Computed values

RbPdPu2S4 (Cmcm) / DFT (r2SCAN) / magnetization 0.53 T / spin polarization at E$_{F}$ 83 %